Simulation summary

## ilmenite-type LiAsO3 in R-3
r2SCAN meta-GGA results
formation energy: -1.78 eV per atom

## anatase titanium dioxide, (1 1 0) surface plane, 6.7 Å thick film
DFT (PBEsol) results
surface energy: 1.38 J/m²
observed: TiO2 (anatase, I41/amd): mean surface energy = 0.74 J/m² (anhydrous surface)

## GeSiO$_4$ in P2$_1$/c, no. 14, (0 1 0) surface plane, 10.9 Å thick film
rigid-ion Morse (force field) results
surface energy: 1.88 J/m²

## TaNbW2S8, neutral Ta-on-W antisite in a sheet, 36-atom cell
DFT (PBE) results
density of states within about 0.4 eV of the Fermi level: 0.442 states/eV per atom

## MoGeSi in I4mm, (110) surface, 4.6 Å film
DFT (PBEsol) results
work function: 4.31 eV

## Ga$_2$TeSe, freestanding sheet
PBE+D4 results
remark: doubtful
ionization potential: 5.44 eV

## Zn$_4$TeSe$_3$ in P-43m, no. 215, neutral Te vacancy (VTe), 32-atom host supercell, chemical potentials taken from the elemental phases
PET-OMat-S (machine-learned potential) results
formation energy: 2.90 eV

## InSbTe$_3$, freestanding sheet
LAK results
remark: doubtful
work function: 4.95 eV

## SnGe$_{15}$ in Cm, no. 8, P at the Ge position (PGe) (site 9 of 15), site fraction 1/30
DFT (PBE) results
remark: doubtful
density of states within about 0.4 eV of the Fermi level: 0.147 states/eV per atom

## indium antimonide-I, (1 1 0) surface plane, 13.8 Å thick film
vdW-DF-C09 results
ionization potential: 4.45 eV
observed: ionisation energy = 4.77 eV (single crystal, (110) face, 300 K, p-type, 5e14 cm-3, photoelectric emission)

## TiSiC$_2$ in R3m, no. 160, (11-20) surface plane, 4.8 Å thick film
HSE06 hybrid DFT results
calculated smallest direct gap: 0.878 eV

## cubic lutetium dihydride, neutral Lu vacancy (VLu), 24-atom supercell
r2SCAN meta-GGA results
density of states within about 0.4 eV of the Fermi level: 0.174 states/eV per atom

## Al$_2$Ga$_2$As$_3$Sb in Pmm2, no. 25
GFN1-xTB (tight binding) results
shear modulus (Hill average): 23.85 GPa
Young's modulus (Hill average): 63.35 GPa
highest zone-centre vibration of the computed cell: 331.8 cm⁻¹
energy of mixing from Al4As3Sb and Ga4As3Sb in the Pmm2 structure: -28.10 meV/atom
Poisson's ratio (Hill average): 0.328
Vickers hardness (empirical estimate): 3.601 GPa

## fcc nickel, (1 1 0) surface plane, 9.9 Å thick film
DFT (PBE) results
net magnetic moment: 0.67 μB per atom

## Si$_2$CGe in P3m1, no. 156, (11-20) surface plane, 7.0 Å thick film
rev-vdW-DF2 results
remark: doubtful: it includes the strain energy of another functional's geometry
surface energy: 0.99 J/m²

## LaCd, (110)-oriented film, ~11 Å thick, outermost Cd replaced by Hg
DFT (PBEsol) results
work function: 3.00 eV

## WHfS$_2$Se$_2$ in P3m1, no. 156, Bi at the Hf position (BiHf), site fraction 1/4
rev-vdW-DF2 results
lattice constant a: 3.420 Å
lattice constant c: 12.75 Å
mean distance from the doped site to its 6 nearest neighbours: 2.792 Å
change in volume per atom: 1.988 %

## YSc$_2$Al$_3$N$_6$ in P2/m, no. 10
PET-MAD-S 1.6+D3(BJ) (machine-learned potential) results
shear modulus (Hill average): 144.8 GPa
Young's modulus (Hill average): 343.2 GPa
highest zone-centre vibration of the computed cell: 769.2 cm⁻¹
Poisson's ratio (Hill average): 0.185
longitudinal speed of sound in a polycrystal: 9.215 km/s
transverse speed of sound in a polycrystal: 5.729 km/s

## GaAl$_2$As$_3$ in Imm2, no. 44, neutral interstitial Li (Li$_{\mathrm{i}}$), 30-atom supercell
DFT (PBEsol) results
largest shift of a host atom: 0.059 Å

## SbRhS4, sheet
DFT (PBEsol) results
ionization potential: 5.73 eV

## InGaN$_2$ in R3m, no. 160, neutral Ga-on-In antisite (GaIn), 28-atom supercell
DFT (PBEsol) results
mean outward shift of the defect site's first shell of neighbours: -0.158 Å
largest shift of a host atom: 0.172 Å

## NaIn$_3$ in Fm-3m, no. 225
PET-OMat-S (machine-learned potential) results
formation energy: -0.10 eV per atom

## zinc-blende mercury telluride, (1 1 0) surface plane, 11.5 Å thick film
DFT (PBEsol) results
ionization potential: 4.83 eV
observed: HgTe (F-43m): ionisation energy = 5.5 eV (photoelectric threshold)

## VTaNbC$_3$ in Imm2, no. 44, (0 1 0) surface plane, 6.6 Å thick film
DFT (PBE) results
work function: 3.69 eV

## SnSi4Ge5 in I-4
DFT (PBEsol) results
lattice constant a: 8.940 Å
lattice constant c: 5.662 Å

## CaMgRh$_4$O$_8$ in F-43m, no. 216
DFT (PBEsol) results
formation energy: -1.32 eV per atom

## cubic barium chloride in Fm-3m, no. 225, (1 1 1) surface plane, 8.5 Å thick film
PBE0@PBE results
calculated smallest direct gap: 7.441 eV

## antimony tribromide in R-3, no. 148, freestanding sheet, 3 monolayers
PBE0@PBE results
ionization potential: 7.57 eV

## boron nitride, C at the N position (CN) in a sheet, with 6.25% carbon
HSE06@PBE results
ionization potential: 6.35 eV

## Cu3Au-type TaIr$_3$, (1 1 1) surface plane, 4.5 Å thick film
optB88-vdW results
density of states within about 0.2 eV of the Fermi level: 1.110 states/eV per atom

## MgZnO$_2$ in P4/mmm, no. 123, (1 1 0) surface plane, 4.2 Å thick film
PBE+D3 results
ionization potential: 4.55 eV

## Hf2RuNi in P4/mmm
DFT (PBE) results
remark: without LO-TO splitting
highest zone-center phonon frequency: 182 cm⁻¹